## Ba3In2Ge4 (C2/m)
DFT-HSE06 results
remark: doubtful: it includes the strain energy of another functional's geometry
formation enthalpy: -0.5 eV atom⁻¹

## Ni3Au2Zn3 (P-4m2), +0.75% [001] uniaxial strain
WC results
density of states within about 0.2 eV of the Fermi energy: 0.412 states/eV per atom

## Sn2Cr3S8 (C2/m)
DFT-HSE06 results
maximum spin magnetic moment on a single atom: 2.991 μB

## NaFeAlH6 (P312), (0001) biaxial strain, ε = +0.75%
DFT-HSE06 results
calculated direct band gap: 3.500 eV
strain energy per atom: 0.502 meV per atom
⟨σ∥⟩ (tension positive): 1.321 GPa

## Hf2PtS2Se4 (Cm), +2% [001] uniaxial strain
evGW0@r2SCAN results
calculated direct band gap: 1.855 eV

## ordered PbS0.2Se0.8 (C2/m), (001) biaxial strain, ε = +2%
PET-MAD-S 1.6 (machine-learned potential) results
volume per atom: 30 Å^3/atom

## Al4BPAs4 (Imm2)
PET-MAD-S 1.6 (machine-learned potential) results
Hill-averaged shear modulus GH: 50.95 GPa
E_VRH: 125.7 GPa
ν (Hill average): 0.233
Vickers hardness HV from an empirical formula: 7.693 GPa
longitudinal sound velocity vl (polycrystalline): 6.341 km s⁻¹
transverse sound velocity vt of the polycrystalline aggregate: 3.740 km s⁻¹

## Ir3Se2Te4 (C2/m), -0.75% [100] uniaxial strain
PET-OMat-S (machine-learned potential) results
volume per atom: 23 Å^3/atom